Calculated properties

- Al₂CaTe₄ (space group P4̄2m, no. 111): DFT (LDA) (remark: without LO-TO splitting) maximum zone-center phonon frequency (no LO-TO splitting) 361 cm^-1
- In₂Se₆Zn₃ (space group R3, no. 146): DFT-PBEsol (remark: without LO-TO splitting) maximum zone-center phonon frequency (no LO-TO splitting) 235 cm^-1
- AgI₆Na (space group P1̄, no. 2): PET-OMAD-S (machine-learned potential) (remark: without LO-TO splitting) maximum zone-center phonon frequency (no LO-TO splitting) 191 cm^-1
- rock-salt yttrium(III) nitride (space group Fm3̄m, no. 225), -1.6% (110) biaxial strain: DFT-HSE06 (remark: without LO-TO splitting) maximum zone-center phonon frequency (no LO-TO splitting) 264 cm^-1